According to HSE06, Ti4V2C3S3 (C2/c) has a largest sphere-integrated V moment magnitude of 1.15 μ_B.
At the r²SCAN shifted to the HSE06 gap level, Cs2Ti6O13 (C2/m) shows a photon energy hν at the 1 per micron onset of direct absorption of 4.47 eV, a computed absorption onset energy minus bandgap of 0.31 eV, a photon energy hν at the 10 per micron onset of direct absorption of 4.59 eV, a direct-transition absorption coefficient α(589 nm) of 0.00 per μm and a theoretical maximum power conversion efficiency of a 0.5 μm thick solar cell from direct absorption of 0.0 %.